First-principles data

Formula  Space group  Case  Method  Remark  Result
TiRh2In  P4/mmm, no. 123  -  PET-MAD-S 1.6 (machine-learned potential)  doubtful: it relaxed to a cell whose proportions differ from the given one's by over 8%  mean atomic volume 15.8 Å³ per atom
Al5As3Bi2  R3m  -  MACE-MPA-0 (machine-learned potential)  -  shear modulus (VRH average) 22.30 GPa; E_VRH 59.10 GPa; C11 87.24 GPa; C12 39.10 GPa; C13 37.90 GPa; C33 103.2 GPa
Pt2InGa  P4/mmm  -  PBEsol  doubtful  avg. Fermi velocity v_F 6.977 10⁵ m/s
RhPtAl2  Pmmm, no. 47  -  HSE06  without LO-TO splitting  highest optical phonon frequency at Γ 399 cm⁻¹
AlB2-type tungsten diboride  -  -  TPSS  -  density of states N(E) averaged over approximately E_F ± 0.4 eV 0.434 states/eV per atom
ZnS (zinc sulphide)  R3m, no. 160  (0001)-plane biaxial strain: +1.5%  r²SCAN  -  lowest optical phonon frequency at Γ (imaginary shown as negative) 58.18 cm⁻¹
Ge4SnS3Se2  Imm2, no. 44  -  PET-OMAD-S (machine-learned potential)  without LO-TO splitting  highest optical phonon frequency at Γ 257 cm⁻¹
GaBP2  P-4m2  +1% uniaxial strain along [001]  PBEsol  -  mean atomic volume 15.5 Å³ per atom